DFT (PBEsol) predicts that B4Sb3P (P-43m, no. 215) has an effective mass of electrons of 0.32 m₀.